First-principles data

Task: estimate the r2SCAN result for La4As2O4S5 [P1].
Answer: shear modulus 21.6 GPa, Young's modulus 57.4 GPa, Poisson ratio 0.33, density 4.89 g/cm³, hydrostatic bulk modulus 51.3 GPa and universal anisotropy index 3.3

Q: What does r2SCAN give for SrAlSiH [P3m1]?
A: The bulk modulus is 56 GPa.

Q: What does r2SCAN give for Ru3NiAs4 [Pm]?
A: The elastic constant (C44) is 79.4 GPa, the elastic constant (C55) is 85.8 GPa, the elastic constant (C66) is 90.0 GPa, the elastic constant (C15) is -3.0 GPa, the elastic constant (C25) is -10.0 GPa and the elastic constant (C35) is 3.0 GPa.

Q: What does r²SCAN+U give for CoCuK2Cl6 [P-1]?
A: The field gradient Vzz (K) is -0.47 ×10²¹ V/m², the field gradient's asymmetry (K) is 0.05, the quadrupole coupling size (K) is 0.680 MHz, the highest NQR line (K) is 0.340 MHz, the field gradient Vzz (Cu) is -11.8 ×10²¹ V/m² and the field gradient's asymmetry (Cu) is 0.00.